DFT results

hydroxylated wurtzite ZnO(0001) surface with a bridging OH density of 5.6 nm⁻², reaction O-ZnEt* + OH → O-Zn(OH)* + Et (ligand's substitution by a radical; following O-H* + ZnEt2 → O-ZnEt* + C2H6; the grafted Zn is bonded to one O and one OH of the surface), surface cell area 1.08 nm²
functional: r2SCAN+rVV10
remark: the polar slab has an unscreened field
Zn-O internuclear distance across the new bond in the optimized product structure: 1.94 Å

hydroxylated In2O3 (bixbyite) (111), 3.4 bridging OH/nm^2, reaction O-H* + ZnCl2 → O-ZnCl* + HCl (first ligand exchange), surface cell area 1.78 nm²
functional: r2SCAN+rVV10
Zn-O internuclear distance across the new bond in the optimized product structure: 1.89 Å